Computed values

We ran DFT-r2SCAN on Li4Au2InAl [P-4m2] and found that its per-atom electron population of the occupied Al(3p) states is 2.8 and its centre of gravity of the occupied Al 3p states with respect to the Fermi energy is -2.64 eV.
We ran r2SCAN+U on Ag<sub>3</sub>CrBr<sub>2</sub>F<sub>6</sub> [P-1] and found that its per-atom electron population of the occupied F(2p) states is 5.6 and its centre of gravity of the occupied F 2p states with respect to the Fermi energy is -3.94 eV.